Computed values

Calculations on the (100) surface of γ''-NbNi3 [No. 139] (7.3 Å thick film) with PBE yield a surface energy of 2.6 J m-2. With PET-OMat-S (machine-learned potential), we obtain for a neutral C vacancy in Nb2CN [Imm2] (32-atom cell, from the pure elements) a formation energy of 1.8 eV. With PW91, we obtain for the neutral cesium vacancy in CsO6Os2 [No. 141] (supercell of 36 atoms) a density of states N(E) averaged over approximately EF ± 0.4 eV of 0.615 states/eV per atom. With r²SCAN, we obtain for Sc3Al [P63/mmc] a unit cell dimension a of 6.313 Å, a unit cell dimension c of 5.042 Å, a density ρ of 3.089 g cm⁻³, an average nearest-neighbor distance of 3.062 Å and a shortest interatomic distance of 3.057 Å.